r2SCAN+rVV10 run on Si₀.₅Ge₀.₅(100)-2×1 surface with one hydrogen atom bonded to each end of every dimer, reaction Si-H* + MoO2Cl2 → Si-(MoO2Cl2·H)*, 1.22 nm² cell (remark: one random arrangement of the alloy) finished: length of the H-Mo bond created by the reaction, measured in the product = 1.69 Å, length of the O-Si bond created by the reaction, measured in the product = 1.66 Å